Simulation summary

Within RPBE//rev-vdW-DF2, the reaction Ta(NH3)Cp(CO)2* → TaCp(CO)2* + NH3* on N-terminated ε-TaN(10-11) (remark: a bond is so stretched that an adsorbate may be little more than its pieces; a pose with a barely broken bond is lower; further bonds break past the saddle) is found to have a forward barrier Ea,fwd, referenced to the adsorbed reactant of 0.47 eV. An O atom (bonded to 1 Ga and 3 Zn at 1.93 to 2.07 Å) in non-crystalline Ga-Zn oxide of metal composition Ga:Zn = 1:5 (defect-free quenched configuration #3) was studied in r2SCAN meta-GGA (remark: such values missed their lab check; a learned potential made the glass), where its ¹⁷O NMR quadrupolar coupling parameter C_Q equals -2.48 MHz and its quadrupolar asymmetry parameter ηQ equals 0.10. Within r2SCAN meta-GGA, H interstitial in amorphous In-Zn-O (In:Zn = 1:5) (remark: a learned potential made the glass; not checked against measurements; some of its traps are shallow in r2SCAN, and may ionise in a larger cell) is found to have a standard deviation across sites of the energy of a hydroxyl next to two trapped electrons relative to the hydride in charge state -1 of 0.44 eV. Within PBEsol on HSE06 geometries, C on B's site next to Mg on B's site in BN (F-43m) (charge +1, spin 1/2, about Cs symmetry) is found to have a total boron spin population of 0.04 electrons, a total carbon spin population of 0.00 electrons, a total magnesium spin population of 0.02 electrons and a total nitrogen spin population of 0.94 electrons.